Simulation summary

SiO2/4H-SiC(11-20), O atom (bonded to 3 Si at 1.84 to 1.86 Å; 0.3 Å from the defect's centre; 2.5 Å into the 4H-SiC from the interface) at a C vacancy (charge +2; 2.2 Å into the 4H-SiC from the interface) in a stack | r2SCAN ΔSCF on HSE06 geometries (remark: atoms' shifts narrowly missed their lab check; one small model of the interface; atoms move off their sites) | O 1s core-level shift relative to the same atom in the defect-free structure 2.31 eV
In-Ga-Zn oxide (amorphous, 2:3:1 metal atomic ratio), O atom (of a hydroxyl; neighbours Ga at 1.93 Å (which has 5 O), In at 2.14 Å (6 O); H at 0.977 Å; 0.98 Å from the defect) at interstitial H (charge -1; as a hydroxyl; nearest metals In at 2.6 Å, Ga at 2.6 Å, In at 2.7 Å, Ga at 2.8 Å and In at 2.8 Å) | r2SCAN ΔSCF (remark: a learned potential made the glass; metals trap two of the electrons, and in HSE06 such forms are almost never as stable as charge +1; includes a lasting rearrangement of the glass; without the cell's charged background, about 0.2 eV higher per unit of positive charge) | O 1s XPS binding energy shift vs. the mean over O atoms in the defect-free film 0.41 eV
clean Cu(111), O atom (bonded to C and Al) of intact adsorbed Al(OMe)3, adsorbate coverage of 1.14 per nm² | RPBE ΔSCF on r2SCAN+rVV10 geometries (remark: not checked against measurements) | core-level O 1s binding-energy shift (relative to O bonded to C and Al in gaseous Al(OMe)3, after adding the adsorbate-free surface's work function) -2.02 eV
In-Ga-Zn oxide (amorphous, 3:2:1 metal atomic ratio), O atom (of a hydroxyl; neighbours Ga at 1.97 Å (which has 5 O), In at 2.22 Å (6 O), In at 2.47 Å (6 O); H at 0.975 Å; 0.97 Å from the defect) at interstitial H (charge +1; as a hydroxyl; nearest metals Ga at 2.4 Å, In at 2.6 Å, Ga at 2.7 Å, Ga at 2.7 Å and In at 3.2 Å) | LAK ΔSCF on r2SCAN geometries (remark: a learned potential made the glass; without the cell's charged background, about 0.2 eV higher per unit of positive charge) | O 1s XPS binding energy shift vs. the mean over O atoms in the defect-free film 1.65 eV